Calculated properties

AsSBr in No. 11, 2D sheet, 2-layer | r²SCAN+D3(BJ)-ATM | ionization potential (IP) 6.41 eV
Ti$_4$NiGaN$_2$ in No. 187, (11$\bar{2}$0)-oriented surface, slab thickness = 7.4 Å | r2SCAN | surface formation energy 2.12 J/m^2
Cu$_2$NiAsS$_4$ in No. 121, Co$_{Ni}$ defect, 1-in-4 replacement | r2SCAN (remark: doubtful) | energy of substitution -0.35 eV
YNiSn in No. 157, Al$_{Sn}$ defect, 1-in-9 replacement | HSE06 | density of states within about 0.4 eV of the Fermi energy 0.346 states/eV per atom
Ba$_2$CaF$_6$ in No. 71 | PBEsol | isotropic shear modulus μ (Hill approximation) 24.51 GPa | Young's modulus E in the Hill approximation 65.58 GPa | Poisson's ratio (Hill) 0.338 | polycrystalline longitudinal sound velocity 4.662 km/s | polycrystalline shear wave velocity 2.307 km/s
ordered Ga$_{0.25}$Al$_{0.75}$As$_{0.5}$Sb$_{0.5}$ in No. 6 | PET-OMAD-S+D3(BJ) (machine-learned potential) | isotropic shear modulus μ (Hill approximation) 31.67 GPa | Young's modulus E in the Hill approximation 81.18 GPa | Poisson's ratio (Hill) 0.282 | empirically estimated Vickers hardness 4.782 GPa | polycrystalline longitudinal sound velocity 4.792 km/s | polycrystalline shear wave velocity 2.642 km/s
indium orthovanadate-I, Ge$_{V}$ defect (site 1 of 2), 1-in-4 replacement | HSE06 | calculated largest energy gap near the Fermi level 3.161 eV | calculated ε(lowest unoccupied) − ε(highest occupied) 1.516 eV | net spin magnetization integrated over the cell 1 μB | maximum local spin moment 0.433 μB
CaAuZn$_2$Ge in No. 107, neutral Vac$_{Zn}$ defect, pure-element reservoirs, 25-atom supercell | r2SCAN | formation energy 1.27 eV
discandium trisulfide in No. 15 | PBEsol | heat of formation -1.97 eV atom⁻¹ [observed: Sc2S3 (Fddd): formation enthalpy = -1171.5 kJ/mol (298 K)]
Ir$_2$Si in No. 62, (001)-oriented surface, slab thickness = 3.8 Å | r2SCAN | average nearest-neighbour interatomic distance 2.384 Å | film thickness (nucleus to nucleus) 2.485 Å | minimum atomic pair distance r$_{min}$ 2.366 Å
HfSe$_2$I$_2$ in No. 2 | PET-OMat-S+D3(BJ) (machine-learned potential) | heat of formation -1.03 eV atom⁻¹
ScMo$_2$Al$_4$ in No. 139, (101)-oriented surface, slab thickness = 16.5 Å | PBEsol | E$_{vac}$ − E$_F$ 4.59 eV
ZrSnS$_3$Se in No. 31 | PET-OMat-S+D3(BJ) (machine-learned potential) | heat of formation -0.99 eV atom⁻¹
Hf5N4 in I4/m, (100) surface, 10.6 Å film | r2SCAN | density of states within about 0.2 eV of the Fermi energy 0.473 states/eV per atom
NbNiCuAl in No. 216, (110)-oriented surface, slab thickness = 10.6 Å | r2SCAN | E$_{vac}$ − E$_F$ 4.70 eV
CdSn$_3$Se$_4$ in No. 166, (10$\bar{1}$0)-oriented surface, slab thickness = 3.6 Å | HISS | calculated band-gap energy 0.66 eV
SrLa2Ag6 in P6/mmm | PBEsol | heat of formation -0.25 eV atom⁻¹
wurtzite cadmium monoxide, (10$\bar{1}$0)-oriented surface, slab thickness = 12.6 Å | HSE06 | calculated direct gap E$_g$,dir 1.278 eV [observed: CdO (Fm-3m): smallest direct gap = 2.26 eV (polycrystal, optical, degenerate n-type, annealed at 900 C, Burstein shifted, photocurrent spectroscopy)]
AuCu$_4$ in No. 139 | r2SCAN | heat of formation 0.00 eV atom⁻¹
PdNi$_3$ in No. 12, (010)-oriented surface, slab thickness = 6.4 Å | HSE06 (remark: doubtful: the cells may be in different spin or electronic states, so their differences needn't come from the stated change) | magnetic moment 0.79 μ_B/atom
sodium strontium orthoborate in No. 14, neutral Vac$_{Sr}$ defect, supercell size: 48 atoms | PBEsol | net spin magnetization integrated over the cell 1.996 μB | maximum local spin moment 0.125 μB
GeSi$_5$C$_5$Sn in No. 143, P$_{Si}$ defect (site 1 of 3), 1-in-15 replacement | r2SCAN | calculated largest energy gap near the Fermi level 2.042 eV | calculated ε(lowest unoccupied) − ε(highest occupied) 0.000 eV
Ba2LaRuO6 in R-3 | r2SCAN (remark: not the ground state) | calculated largest energy gap near the Fermi level 1.007 eV | calculated ε(lowest unoccupied) − ε(highest occupied) 1.007 eV
Mg$_6$MnGa$_2$ in No. 189, (10$\bar{1}$0)-oriented surface, slab thickness = 20.8 Å | PBEsol (remark: not the ground state) | E$_{vac}$ − E$_F$ 3.86 eV
BaCrS$_2$ in No. 129 | HISS (remark: doubtful) | calculated band-gap energy 1.46 eV
K$_5$PdO$_2$Br in No. 123, Sr$_{K}$ defect (10-fold site), 1-in-20 replacement | HSE06 | calculated ε(lowest unoccupied) − ε(highest occupied) 0.000 eV
Sc6SnPbS in P3m1 | SCAN (remark: doubtful: it includes the strain energy of another functional's geometry) | enthalpy of mixing ΔH$_{mix}$ from the P$\bar{3}$m1 end members Sc$_6$Sn$_2$S and Sc$_6$Pb$_2$S 0.429 meV/atom
VRuRhZn in No. 216 | r²SCAN+SOC | mean atomic volume 13.2 Å³ per atom
PbCdOCl$_2$ in No. 14, (010)-oriented surface, slab thickness = 12.0 Å | r²SCAN+rVV10 | surface formation energy 0.35 J/m^2
SrAg$_2$Al$_2$ in No. 139, (100)-oriented surface, slab thickness = 8.7 Å | r2SCAN | calculated band-gap energy 0.00 eV
CoAs$_2$O$_6$ in No. 162, (10$\bar{1}$1)-oriented surface, slab thickness = 9.1 Å | EV93 (remark: not the ground state) | magnetic moment 0.33 μ_B/atom
Nb3Se2, neutral Nb vacancy (10-fold site) in a sheet, 45-atom cell, Nb-rich | HSE06 (remark: doubtful: it includes the strain energy of another functional's geometry) | formation energy 2.23 eV